{"formula": "the reaction SiHOC(CH3)(CHC(CH3)(O))* → SiOC(CH3)(CHC(CH3)(O))* + H* on Ir(100)", "xc": "optB88-vdW//rev-vdW-DF2", "remark": "the same calculation in rev-vdW-DF2 missed its lab check; the barrier may be far too high, as the top wasn't joined to the reactant; no saddle, as the path falls straight to the products", "maximum energy along the proposed reaction path, relative to the adsorbed reactant [eV]": 0.63}